First-principles data

According to r2SCAN, Mg4PdHg2 (R-3m) has a mean atomic volume of 20.3 Å³ per atom.
According to PBEsol, PuSe<sub>2</sub> (P4/nmm) has a mean atomic volume of 21.9 Å³ per atom.
At the r2SCAN level, Pb<sub>3</sub>CdSeTe<sub>3</sub> (Cm) shows a mean atomic volume of 32.2 Å³ per atom.
At the MACE-MPA-0 (machine-learned potential) level, Ag<sub>2</sub>GaO<sub>4</sub> (I4<sub>1</sub>/a) shows a mean atomic volume of 11.9 Å³ per atom.